ordered Al0.2Sc0.8N (space group No. 166), +2% biaxial strain in the (0001) plane, other dimensions held by r²SCAN => strain energy 14.62 meV/atom, mean in-plane normal stress in the tension-positive convention 10.44 GPa
silicon carbide (space group No. 187), +2.4% biaxial strain in the (0001) plane by rev-vdW-DF2 => strain energy 31.95 meV/atom, mean in-plane normal stress in the tension-positive convention 14.70 GPa
CdScS2Cl (space group No. 10) by GGA-PBE (remark: doubtful: it includes the strain energy of another functional's geometry) => E_form -1.1 eV/atom
B2 GdRh, at 4 GPa by r²SCAN => spin polarisation in the vicinity of the Fermi level -0.03 %, largest local spin magnetic moment μ_spin 6.852 Bohr magnetons
ordered Sc0.25In0.25Al0.5N (space group No. 123) by r²SCAN => V/N 10 A^3/atom
barium aluminum niobate (space group No. 225) by GGA-PBE => isotropic aggregate VS 4.002 km/s, elastic-constant Debye temperature TD 561.0 K
Cd2SeSO8 (space group Amm2), -1.6% biaxial strain in the (001) plane by CHGNet 0.3.0+D3(BJ) (machine-learned potential) => strain energy 2.314 meV/atom, mean in-plane normal stress in the tension-positive convention -1.647 GPa
ordered Mg0.375Cd0.125Zn0.5O (space group No. 6), +4.5% shear strain between [001] and [010] by GGA-PBE => reciprocal of the direction-averaged inverse hole effective mass 0.727 m0, strain energy 3.133 meV/atom, τ 1.745 GPa